DFT results

formula  system  theory  remark  quadrupole coupling C_Q of ¹¹⁵In [MHz]  field-gradient asymmetry η
amorphous InGaZnO4 (cooled at 270 K/ps)  In atom (neighbours O at 2.06, 2.19, 2.27, 2.38 and 2.54 Å; H at 1.75 Å; nearest metal Zn at 3.09 Å; 1.75 Å from the defect) at interstitial H (charge -1; as H on metal; nearest metals In at 1.8 Å, Zn at 2.0 Å, Zn at 2.5 Å, Ga at 3.2 Å and Zn at 3.2 Å)  HSE06 on r²SCAN geometries  such values missed their lab check, which had only other elements; a learned potential made the glass; usually not the lowest form at this charge; includes a lasting rearrangement of the glass  -507  0.20